First-principles data

Q: What does HSE give for threefold-coordinated Si atom bonded to two N and one O, close to the Si₂N₂O/Si(001) interface (3.5 Å into the amorphous Si2N2O from interface 1, total charge 0, reaction: Si-H + HF → Si-F + H2) (remark: one path at one site in one model; not checked against measurements)?
A: The activation barrier in the forward direction is 1.51 eV.

Q: What does HSE give for an O vacancy near the interface of amorphous Al2O3 on amorphous InGa3Zn2O8 (2.0 Å into the amorphous Al2O3 from interface 1, total charge +1, reaction: H in the O vacancy → the vacancy + H on a nearby anion) (remark: one path at one site in one model; not checked against measurements)?
A: The activation barrier in the forward direction is 2.40 eV.